Computed values

Q: What does DFT (PBEsol) give for Mn2FePd3 (Cmmm) (+3.6% shear strain between [100] and [001])?
A: The near-Fermi-level density of states (DOS, window half-width ≈ 0.2 eV) is 0.911 states/eV per atom, the spin polarization near the Fermi level is -63.46 %, the largest local spin magnetic moment μ_spin is 3.673 Bohr magnetons, the E_strain is 5.001 meV atom⁻¹ and the shear stress σ_s is 3.224 GPa.